RPBE on r2SCAN+rVV10 geometries gives isolated Ga atom on a suspended pristine 1T-SnS2 monolayer (remark: not checked against measurements) a barrier to pass through the sheet from its deepest site of 3.53 eV.
HSE06+rVV10 on r2SCAN+rVV10 geometries predicts that isolated Zr atom on a suspended pristine 1T-PtS2 monolayer (remark: not checked against measurements) has a barrier to pass through the sheet from its deepest site of 2.92 eV.
HSE06+rVV10 on r2SCAN+rVV10 geometries predicts that Al adatom on free-standing 1H-MoS2 monolayer with a θ = 21.8° 5-7 tilt GB featuring Mo-Mo bonds (remark: not checked against measurements; the top is a crossing of two electronic states; assumes that the spin changes freely; leaving the opening costs more) has a barrier to pass through the sheet from its deepest site of 0.58 eV.
rev-vdW-DF2 on r2SCAN+rVV10 geometries gives single Ru atom on suspended pristine single-layer 1H-WSe2, 6% biaxial tension applied (remark: not checked against measurements) a barrier to pass through the sheet from its deepest site of 1.44 eV.
HSE06+rVV10 on r2SCAN+rVV10 geometries gives Mg adatom on a free-standing 1T-SnS2 monolayer with a nearest-neighbour S divacancy across the layer, one vacancy in the top and one in the bottom face (remark: not checked against measurements; may not be converged) a barrier to pass through the sheet from its deepest site of 2.90 eV.
rev-vdW-DF2 on r2SCAN+rVV10 geometries gives one Mn atom on free-standing monolayer 1T-SnS2 with two S vacancies, one in each face and as close as they can be (remark: not checked against measurements; a lower state that displaces an atom of the sheet isn't counted) a barrier to pass through the sheet from its deepest site of 1.63 eV.
HSE06+rVV10 on r2SCAN+rVV10 geometries predicts that one Rh atom on free-standing monolayer h-BN with a six-atom hole (one ring) whose 6 rim atoms each carry one H (remark: not checked against measurements; leaving the opening costs more) has a barrier to pass through the sheet from its deepest site of 0.69 eV.
HSE06+rVV10 on r2SCAN+rVV10 geometries gives single Co atom on freestanding pristine monolayer MoTe2 in the 1H phase (remark: not checked against measurements) a barrier to pass through the sheet from its deepest site of 2.54 eV.
RPBE on r2SCAN+rVV10 geometries predicts that single Mg adatom on a free-standing pristine GaSe monolayer (remark: not checked against measurements) has a barrier to pass through the sheet from its deepest site of 1.72 eV.
HSE06+rVV10 on r2SCAN+rVV10 geometries predicts that one Hf atom on free-standing pristine monolayer 1T-TiS2 (remark: not checked against measurements; a lower state that displaces an atom of the sheet isn't counted) has a barrier to pass through the sheet from its deepest site of 1.59 eV.
rev-vdW-DF2 gives lone strontium adatom on suspended monolayer 1H-TaS2 with a tantalum monovacancy (remark: not checked against measurements; the highest hop lies on one face, not in the crossing) a barrier to pass through the sheet from its deepest site of 1.17 eV.
HSE06+rVV10 on r2SCAN+rVV10 geometries gives one Ir atom on free-standing monolayer 1H-MoS2 with two neighbouring empty S columns (remark: not checked against measurements; assumes that the spin changes freely; leaving the opening costs more) a barrier to pass through the sheet from its deepest site of 0.81 eV.
r2SCAN+rVV10 predicts that single W atom on freestanding pristine monolayer MoTe2 in the 1H phase (remark: not checked against measurements; assumes that the spin changes freely) has a barrier to pass through the sheet from its deepest site of 4.37 eV.
HSE06+rVV10 on r2SCAN+rVV10 geometries predicts that lone chromium atom on a free-standing one-layer GaS membrane with one missing S atom in the top face (remark: not checked against measurements) has a barrier to pass through the sheet from its deepest site of 2.97 eV.
rev-vdW-DF2 on r2SCAN+rVV10 geometries gives single W atom on free-standing monolayer 1H-MoS2 with a V_MoS6 vacancy complex (one Mo and its six S neighbours missing) (remark: not checked against measurements; the empty opening is metastable; assumes that the spin changes freely; leaving the opening costs more; a lower state that displaces an atom of the sheet isn't counted) a barrier to pass through the sheet from its deepest site of 0.68 eV.
r2SCAN+rVV10 gives single Ta atom on Se-deficient freestanding monolayer 1T-PtSe2, one Se atom removed from the top surface (remark: not checked against measurements; may not be converged; assumes that the spin changes freely; a lower state that displaces an atom of the sheet isn't counted; a site away from the opening is lower) a barrier to pass through the sheet from its deepest site of 3.74 eV.
HSE06+rVV10 on r2SCAN+rVV10 geometries gives single Ni atom on freestanding 1H-WSe2 monolayer with two adjacent Se column vacancies (four Se atoms missing) (remark: not checked against measurements; assumes that the spin changes freely; leaving the opening costs more) a barrier to pass through the sheet from its deepest site of 1.15 eV.
r2SCAN+rVV10 predicts that single W atom on suspended pristine single-layer 1H-WSe2, 2% biaxial tension applied (remark: not checked against measurements; the top is a crossing of two electronic states; assumes that the spin changes freely; a lower state that displaces an atom of the sheet isn't counted) has a barrier to pass through the sheet from its deepest site of 3.05 eV.
rev-vdW-DF2 on r2SCAN+rVV10 geometries predicts that lone ruthenium adatom on suspended monolayer 1H-MoS2 with a molybdenum monovacancy (remark: not checked against measurements; leaving the opening costs more) has a barrier to pass through the sheet from its deepest site of 5.24 eV.
r2SCAN+rVV10 predicts that single Rh adatom on a free-standing pristine GaS monolayer (remark: not checked against measurements; may not be converged) has a barrier to pass through the sheet from its deepest site of 2.58 eV.
RPBE on r2SCAN+rVV10 geometries predicts that single Mn atom on freestanding pristine monolayer MoTe2 in the 1H phase (remark: not checked against measurements) has a barrier to pass through the sheet from its deepest site of 2.70 eV.
rev-vdW-DF2 on r2SCAN+rVV10 geometries gives one Mo atom on free-standing pristine monolayer 1T-PtSe2 (remark: not checked against measurements) a barrier to pass through the sheet from its deepest site of 2.61 eV.
RPBE on r2SCAN+rVV10 geometries predicts that lone sodium adatom on suspended monolayer 1H-WSe2 with a tungsten monovacancy (remark: not checked against measurements; leaving the opening costs more) has a barrier to pass through the sheet from its deepest site of 1.14 eV.
RPBE on r2SCAN+rVV10 geometries gives lone tin adatom on suspended monolayer 1H-MoSe2 with a molybdenum monovacancy (remark: not checked against measurements; leaving the opening costs more) a barrier to pass through the sheet from its deepest site of 1.71 eV.